| Compound | Space group | Functional | E_form [eV atom⁻¹] |
|---|---|---|---|
| Nb2Co3Ge | P63/mmc, No. 194 | r2SCAN | -0.24 |
| PdPtTe3 | R-3m, No. 166 | r²SCAN+rVV10 | -0.39 |
| K3HSe | Pm-3m, No. 221 | r²SCAN+rVV10 | -0.88 |
| PdCuZnAl | F-43m, No. 216 | r2SCAN | -0.46 |
| Na3CuSe2 | R-3c, No. 167 | r²SCAN+rVV10 | -0.96 |
| Rb3Cu2CoF9 | Cm, No. 8 | r²SCAN+U | -2.47 |
| SrLaRh2Al4 | Amm2, No. 38 | r2SCAN | -0.75 |
| GdCu2Ge2 | I4/mmm | r2SCAN | -0.54 |
| Ba2Cu3AmO6 | P4/mmm | r²SCAN+U | -2.08 |
| MnGa2MoO8 | Cmmm, No. 65 | r²SCAN+U | -1.94 |
| ZnRhF5 | C2/c | r2SCAN | -2.07 |
| Eu5Bi3 | P63/mcm, No. 193 | r²SCAN+rVV10 | -1.07 |
| Ba6PtZn2 | P21/c, No. 14 | r2SCAN | -0.30 |
| Sc2CO | R-3m, No. 166 | r2SCAN | -2.13 |
| C5H9N2O8Tm | C2221, No. 20 | r²SCAN+rVV10 | -1.10 |
| Ta12Sn3Sb | Pmmm, No. 47 | r2SCAN | -0.11 |